DFT results

compound & space group & case & theory & remark & highest zone-center phonon frequency [cm⁻¹] \\
\hline
tetragonal AlPtPd$_{2}$ & P4/mmm & - & DFT-r2SCAN & without LO-TO splitting & 337 \\
orthorhombic Ni$_{2}$Nb & Immm & +2.4% biaxial strain in the (001) plane & DFT-PBEsol & without LO-TO splitting & 239 \\
tetragonal Cu$_{2}$AgAu & P4/mmm & - & HISS & without LO-TO splitting & 193 \\
tetragonal Au$_{3}$W & P4/nmm & - & MACE-MPA-0 (machine-learned potential) & without LO-TO splitting & 136 \\
Cu4P & I4/m & on the lattice of Cu4As & MACE-MPA-0 (machine-learned potential) & without LO-TO splitting & 173 \\
monoclinic KSbS$_{2}$ & C2/c & +1.5% uniaxial strain along [010] & DFT-PBEsol & without LO-TO splitting & 322 \\
In4AlN5 & R3m & -4.5% uniaxial strain along [1-100] & PET-OMat-S (machine-learned potential) & without LO-TO splitting & 727 \\
orthorhombic AuK$_{3}$O$_{2}$ & Ibam & - & SevenNet-l3i5 (machine-learned potential) & without LO-TO splitting & 408 \\
In2GaF5 & I4mm & +1% uniaxial strain along [110] & rVV10 & without LO-TO splitting & 556 \\
orthorhombic Ta$_{2}$O$_{5}$ & Pmmn & - & HSE06+D3(BJ) & without LO-TO splitting & 1035 \\
LuOsH6 & R-3m, #166 & - & MACE-MPA-0 (machine-learned potential) & without LO-TO splitting & 2042 \\
trigonal MgCd$_{3}$S$_{3}$Te & P3m1 & - & DFT-r2SCAN & without LO-TO splitting & 351 \\
B2BaMgO5 & C2 & under biaxial strain of +1% in the (100) plane & DFT-HSE06 & without LO-TO splitting & 1390 \\
orthorhombic SrLi$_{2}$GeSe$_{2}$S$_{2}$ & Fmm2 & - & DFT-PBEsol & without LO-TO splitting & 385 \\
monoclinic ordered Sr$_{0.75}$Ca$_{1.25}$As & C2 & - & DFT-r2SCAN & without LO-TO splitting & 226 \\
Zr4Mo & C2/m & - & EAM (force field) & without LO-TO splitting & 215 \\